HSE06 on r2SCAN geometries gives an In atom (neighbours O at 2.05, 2.15, 2.15, 2.17 and 2.18 Å; nearest metal Ga at 3.07 Å; 3.03 Å from the defect) at an O vacancy holding one H (charge 0; as H on metal; the missing O was bonded to 2 In, 1 Ga and 1 Zn; nearest metals Zn at 2.0 Å, Ga at 2.2 Å, In at 2.6 Å, In at 2.9 Å and Ga at 3.2 Å) in reduced-density amorphous InGaZnO₄ (ρ = 4.75 g cm⁻³) (remark: a learned potential made the glass; this form is never the stable one in HSE06) a s-projected atomic spin population (PAW sphere) of 0.002 electrons, a p-orbital spin population in the atom's PAW sphere of -0.001 electrons and an on-site d spin population (PAW sphere) of 0.000 electrons.
r2SCAN gives an O atom (neighbours Zn at 1.82 Å (which has 3 O), Zn at 1.91 Å (4 O), In at 2.06 Å (5 O); 3.4 Å from the defect) at an O vacancy (charge +1; the missing O was bonded to 1 In and 3 Zn; nearest metals Zn at 1.9 Å, In at 1.9 Å, Zn at 2.3 Å, Zn at 2.5 Å and Zn at 3.5 Å) in amorphous 1:1:2 indium-gallium-zinc oxide (remark: a learned potential made the glass; this form is never the stable one in HSE06) a s-projected atomic spin population (PAW sphere) of 0.004 electrons and a p-orbital spin population in the atom's PAW sphere of 0.081 electrons.
HSE06 on r2SCAN geometries gives a Zn atom (neighbours O at 2.02, 2.07, 2.12, 2.12 and 2.15 Å; nearest metal Zn at 3.02 Å; 4.41 Å from the defect) at interstitial H (charge 0; as H on metal; nearest metals Zn at 1.6 Å, Ga at 2.5 Å, Zn at 2.8 Å, Ga at 3.0 Å and In at 3.2 Å) in amorphous 1:3:2 indium-gallium-zinc oxide (remark: a learned potential made the glass; the structure isn't a minimum in HSE06; this form is never the stable one in HSE06) a s-projected atomic spin population (PAW sphere) of -0.001 electrons, a p-orbital spin population in the atom's PAW sphere of 0.000 electrons and an on-site d spin population (PAW sphere) of 0.002 electrons.
LAK on r2SCAN geometries predicts that an O atom (neighbours In at 2.07 Å (which has 3 O), Zn at 2.09 Å (4 O), In at 2.12 Å (5 O), In at 2.23 Å (6 O); 3.03 Å from the defect) at an O vacancy (charge +1; the missing O was bonded to 2 In and 1 Zn; nearest metals In at 1.5 Å, In at 2.5 Å, Zn at 2.7 Å, Ga at 3.2 Å and In at 3.5 Å) in amorphous 3:1:1 indium-gallium-zinc oxide (remark: a learned potential made the glass; this form is never the stable one in HSE06) has a s-projected atomic spin population (PAW sphere) of 0.006 electrons and a p-orbital spin population in the atom's PAW sphere of 0.075 electrons.
r2SCAN predicts that an In atom (neighbours O at 2.08, 2.11, 2.18, 2.18 and 2.49 Å; nearest metal Ga at 3.20 Å; 5.49 Å from the defect) at an O vacancy (charge +1; the missing O was bonded to 1 In and 2 Ga; nearest metals Ga at 1.8 Å, In at 2.1 Å, Ga at 2.6 Å, Ga at 3.4 Å and Ga at 3.7 Å) in amorphous In-Ga-Zn oxide (In:Ga:Zn = 2:3:1) (remark: a learned potential made the glass; this form is never the stable one in HSE06) has a s-projected atomic spin population (PAW sphere) of 0.002 electrons, a p-orbital spin population in the atom's PAW sphere of 0.001 electrons and an on-site d spin population (PAW sphere) of 0.000 electrons.
HSE06 on r2SCAN geometries predicts that an O atom (neighbours Ga at 1.86 Å (which has 3 O), Zn at 1.92 Å (4 O), Zn at 2.01 Å (5 O), Zn at 2.07 Å (4 O); 2.94 Å from the defect) at an O vacancy (charge +1; the missing O was bonded to 1 Ga and 2 Zn; nearest metals Ga at 1.9 Å, Zn at 2.2 Å, Zn at 2.3 Å, Zn at 3.3 Å and Zn at 3.4 Å) in amorphous Ga-Zn oxide (Ga:Zn = 1:2) (remark: a learned potential made the glass; this form is never the stable one in HSE06) has a s-projected atomic spin population (PAW sphere) of 0.006 electrons and a p-orbital spin population in the atom's PAW sphere of 0.041 electrons.
LAK on r2SCAN geometries gives a Zn atom (neighbours O at 1.94, 1.98 and 2.04 Å; nearest metal Zn at 2.82 Å; 1.9 Å from the defect) with the most spin in its sphere at an O vacancy (charge +1; the missing O was bonded to 1 In and 3 Zn; nearest metals Zn at 1.9 Å, Zn at 1.9 Å, Zn at 2.5 Å, In at 2.6 Å and In at 3.3 Å) in amorphous In-Zn-O with In:Zn = 1:3 (remark: a learned potential made the glass; it may ionize in a larger cell; this form is never the stable one in HSE06) a s-projected atomic spin population (PAW sphere) of 0.055 electrons, a p-orbital spin population in the atom's PAW sphere of 0.049 electrons and an on-site d spin population (PAW sphere) of 0.001 electrons.
r2SCAN gives a Ga atom (neighbours O at 1.83, 1.84 and 1.96 Å; nearest metal Zn at 3.01 Å; 1.69 Å from the defect) with the most spin in its sphere at an O vacancy (charge +1; the missing O was bonded to 1 Ga and 2 Zn; nearest metals Ga at 1.7 Å, Zn at 2.0 Å, Zn at 2.1 Å, Zn at 2.9 Å and Zn at 3.8 Å) in amorphous Ga-Zn-O with Ga:Zn = 1:1 (remark: a learned potential made the glass; this form is never the stable one in HSE06) a s-projected atomic spin population (PAW sphere) of 0.117 electrons, a p-orbital spin population in the atom's PAW sphere of 0.116 electrons and an on-site d spin population (PAW sphere) of 0.004 electrons.